First-principles data

With r²SCAN, we obtain for a neutral vanadium self-interstitial in MgInVCl₆ (P312) (27-site supercell) a N(E) within ~0.4 eV of EF of 0.274 states/eV per atom, a spin polarisation near the Fermi level of 99.58 %, a total magnetization of the cell of 11 μ_B and a largest single-site spin moment (m_max) of 2.440 μ_B. With r²SCAN, we obtain for a neutral Ni-site vacancy (next to 12 Ni) in TaNi₇ (Fm3̄m) (32-site supercell) a N(E) within ~0.4 eV of EF of 0.807 states/eV per atom, a spin polarisation near the Fermi level of -62.32 %, a total magnetization of the cell of 8.615 μ_B and a largest single-site spin moment (m_max) of 1.014 μ_B.